Calculated properties

PBEsol run on Ba2AuN (space group Cmcm), (001) plane strained biaxially by -1% finished: mean atomic volume = 26 Å^3/atom
PBEsol run on 2H-YCuO2 (space group P63/mmc), +1.2% biaxial strain in the (10-10) plane finished: mean atomic volume = 15 Å^3/atom